First-principles data

| Formula | Symmetry | Functional | Atomic volume [Å³ per atom] |
|---|---|---|---|
| rhombohedral CoSrGe2O6 | R3 | r²SCAN+U | 11.2 |